First-principles data

According to PBEsol+DMFT, ordered Zr0.5Ti0.5NiGe2 (P4mm, no. 99) (at 10 GPa) has a max. long-lived d moment (PM state) of 0.151 μB, a max. instantaneous d moment of 1.625 μB and a quasiparticle mass enhancement 1/Z of 1.220.
At the PBEsol+DMFT level, SrRhSi (P4/nmm, no. 129) shows a max. long-lived d moment (PM state) of 0.000 μB, a max. instantaneous d moment of 1.135 μB and a quasiparticle mass enhancement 1/Z of 1.020.
At the PBEsol+DMFT level, Mn2FeGe (F-43m, no. 216) shows a max. long-lived d moment (PM state) of 2.961 μB and a max. instantaneous d moment of 3.249 μB.
According to PBEsol+DMFT, manganese aluminum boride MAB phase (Cmmm, no. 65) (+2% uniaxial strain along [100]) has a max. long-lived d moment (PM state) of 0.493 μB, a max. instantaneous d moment of 1.879 μB and a quasiparticle mass enhancement 1/Z of 1.666.
At the PBEsol+DMFT level, LaCo2In2B (P4/mmm) shows a max. long-lived d moment (PM state) of 0.418 μB, a max. instantaneous d moment of 1.459 μB and a quasiparticle mass enhancement 1/Z of 1.605.
At the PBEsol+DMFT level, NiAuIn (Imma, no. 74) (+1% uniaxial strain along [010]) shows a max. long-lived d moment (PM state) of 0.077 μB, a max. instantaneous d moment of 0.980 μB and a quasiparticle mass enhancement 1/Z of 1.304.
According to PBEsol+DMFT, MoIrAl (Imma, no. 74) has a max. long-lived d moment (PM state) of 0.125 μB, a max. instantaneous d moment of 1.764 μB and a quasiparticle mass enhancement 1/Z of 1.076.
At the PBEsol+DMFT level, W2IrRh (Pmm2) shows a max. long-lived d moment (PM state) of 0.041 μB, a max. instantaneous d moment of 1.274 μB and a quasiparticle mass enhancement 1/Z of 1.021.
At the PBEsol+DMFT level, MnFe2Co3Si6 (C2/m) shows a max. long-lived d moment (PM state) of 0.316 μB, a max. instantaneous d moment of 1.723 μB and a quasiparticle mass enhancement 1/Z of 1.423.
At the PBEsol+DMFT level, Mn2RuC6N6 (P-31m, no. 162) (remark: not the ground state) shows a max. long-lived d moment (PM state) of 4.771 μB and a max. instantaneous d moment of 4.796 μB.
According to PBEsol+DMFT, TaV3N4 (Cmm2, no. 35) has a max. long-lived d moment (PM state) of 0.081 μB, a max. instantaneous d moment of 1.671 μB and a quasiparticle mass enhancement 1/Z of 1.221.
According to PBEsol+DMFT, Zr2MoAg (P4/mmm, no. 123) has a max. long-lived d moment (PM state) of 0.086 μB, a max. instantaneous d moment of 1.709 μB and a quasiparticle mass enhancement 1/Z of 1.035.